formula; symmetry; functional; remark; highest phonon wavenumber at q = 0 (without LO–TO splitting) [cm⁻¹]
MgSc2Co; P4/mmm, tetragonal; PET-OMat-S (machine-learned potential); without LO-TO splitting; 252